Calculated properties

| Compound | System | Method | Remark | Result |
|---|---|---|---|---|
| Ir(111), with a quarter layer of O in fcc hollows (2×2), after adsorbing 3.9 Cl per nm² | 1.02 nm² cell | r2SCAN+rVV10 | this method missed its lab check on level shifts | electron work function 6.64 eV; work function shift with respect to the unmodified surface 0.88 eV |
| near-interface N vacancy in Al2O3/GaN(0001) | depth 0.9 Å in GaN, interface 2 = N-polar (000-1) GaN meeting Al2O3, 1 Al + 3 Ga nearest neighbours | HSE06 | one site in one model | net spin moment, q = +3 0.00 μB; minimum Ga–Ga distance across the vacancy (q = +3) 3.83 Å |
| CH3CH2CH2C adsorbate on the Al/Sc-terminated Al3Sc(111) facet | - | rev-vdW-DF2 | this method missed its lab check | ΔEf [CH4(g)/H2(g) reference] 3.06 eV |
| otherwise H-covered Ge(001)-2×1 | reaction GeH4(g) → GeH3* + H* (dissociative adsorption) at the two atoms of one dimer (bare Ge and bare Ge), 2.56 nm² cell | transition-state theory on RPBE//r2SCAN+rVV10 | r2SCAN+rVV10 missed its lab check on barriers | log10 r (r in s⁻¹ per free site), from the gas phase at 1 Torr and 300 °C -3.4; log10 r (r in s⁻¹ per free site), from the gas phase at 1 Torr and 400 °C -2.4; log10 r (r in s⁻¹ per free site), from the gas phase at 1 Torr and 500 °C -1.7 |
| gaseous Al(CH3CH(CH2)CH3)2(hfac) | 10 Pa in 100 Pa of N2, hfac: hexafluoroacetylacetonate | unimolecular rate theory on ωB97M-V//PBE0-D3(BJ) | this method missed its lab check on main-group rates; faster routes may be missing | log10 of the upper limit to the total single-step unimolecular decomposition rate in s⁻¹ at 100 °C -12.5; log10 of the upper limit to the total single-step unimolecular decomposition rate in s⁻¹ at 200 °C -5.4; log10 of the upper limit to the total single-step unimolecular decomposition rate in s⁻¹ at 300 °C -0.8; log10 of the upper limit to the total single-step unimolecular decomposition rate in s⁻¹ at 400 °C 2.4; temperature at which the upper bound on the total single-step unimolecular decomposition rate constant reaches 0.01 s⁻¹ 270 °C |
| amorphous In-Ga-Zn oxide (In:Ga:Zn = 4:2:3) | O atom (bonded to 3 In and 1 Ga; to 2 In and 1 Ga without the defect; 2.86 Å from the defect) at interstitial H (charge -1; as H on metal; nearest metals In at 1.8 Å, In at 2.0 Å, Ga at 2.8 Å, Zn at 3.3 Å and Zn at 3.4 Å) | r2SCAN | such values missed their lab check; a learned potential made the glass; usually not the lowest form at this charge; includes a lasting rearrangement of the glass | C_Q (e²qQ/h) of ¹⁷O 3.14 MHz; EFG asymmetry parameter η 0.65 |
| bixbyite-structure In2O3(111) fluorinated to 3.4 F per nm² | reaction In(Me2amd)* + 2 F* → In vacancy + InF2(Me2amd)(g) (Me2amd = N,N'-dimethylacetamidinate) at a top In atom (originally bonded to 3 O and 3 F), 1.78 nm² surface cell | rev-vdW-DF2//r2SCAN+rVV10 | not checked against measurements; a state may be metastable | energy to desorb the etch product 4.65 eV |
| amorphous InGaZnO4 | O atom (bonded to 1 In, 1 Ga and 2 Zn; 3.17 Å from the defect) at an O vacancy holding one H (charge -1; as H on metal; the missing O was bonded to 1 In, 1 Ga and 1 Zn; nearest metals Ga at 1.4 Å, In at 1.7 Å, Zn at 2.2 Å, Zn at 3.3 Å and In at 3.5 Å) | LAK on r2SCAN geometries | such values missed their lab check; a learned potential made the glass; metals trap two of the electrons, and in HSE06 such forms are almost never as stable as charge +1 | C_Q (e²qQ/h) of ¹⁷O 3.11 MHz |
| α-cristobalite SiO2(101) with 4.9 single silanols per nm² | reaction Hf-O-H* + Sn(NMe2)4 → Hf-O-Sn(NMe2)3* + HNMe2 (next cycle's ligand exchange; following O-H* + HfCl4 → O-HfCl3* + HCl and then O-HfCl3* + H2O → O-HfCl2(OH)* + HCl and then O-HfCl2(OH)* + H2O → O-HfCl(OH)2* + HCl and then O-HfCl(OH)2* + H2O → O-Hf(OH)3* + HCl; the grafted Hf is bonded to one O and one OH of the surface), 1.63 nm² cell | HSE06-D3(BJ)//r2SCAN+rVV10 | r2SCAN+rVV10 missed its lab check on barriers | Ea from the adsorbed state 0.09 eV; ΔETS with reactants at infinite separation as reference -1.40 eV; reverse activation barrier measured from the adsorbed final state 0.76 eV; overall barrier height, largest energy difference between any state and a later, higher one, counting desorption 1.14 eV |
| aqueous cleavage of the Si-Si bond of SiH(OH)-SiH2 in the ring SiH(OH)(SiH2)4 (a cluster model of amorphous silicon) by OH⁻ | extra explicit H2O: 3, etchant: 1 mol/L, pathway: direct, no adduct | LC-ωPBE-D3(BJ)/SMD//B3LYP-D4 | this method missed its lab check | Gibbs free energy of association of the separated reactants into the reactant complex at 25 °C -11.5 kJ/mol; free-energy barrier from the infinitely separated reactants to the first TS at 25 °C (Si–O bond formation, Si–Si bond rupture and H transfer) 67.2 kJ/mol; G(intermediate) − G(separated reactants) at 25 °C (bond broken, new group on the center) -7.2 kJ/mol; free energy of the hydrogen-transfer transition state TS2 with respect to the isolated reactants at 25 °C -0.9 kJ/mol; G(product complex) − G(separated reactants) at 25 °C -96.6 kJ/mol |
| amorphous oxide with a metal composition of In:Ga:Zn = 1:1:4 | O atom (bonded to 1 In and 2 Zn at 1.90 to 2.07 Å), undefected host, quenched structure no. 4 | r2SCAN with semicore states | such values missed their lab check; a learned potential made the glass | C_Q (e²qQ/h) of ¹⁷O 4.75 MHz |
| one nitrogen atom incorporated on the rhodium sublattice of RhAl at 0.2 Å below the Al/Rh-terminated (110) face | N moves off-site on relaxation | BEEF-vdW on rescaled rev-vdW-DF2 geometries | the same calculation in rev-vdW-DF2 missed its lab check on pure metals; metastable, as the impurity lies lower away from the site | E_subst for N replacing Rh, with μ(N) = E(NH3, gas) − (3/2)E(H2, gas) and μ(Rh) = E(solid Rh) per atom 3.14 eV; segregation energy ΔE_seg referenced to a like site 4.3 Å beneath the surface (negative values favour this site) -1.08 eV |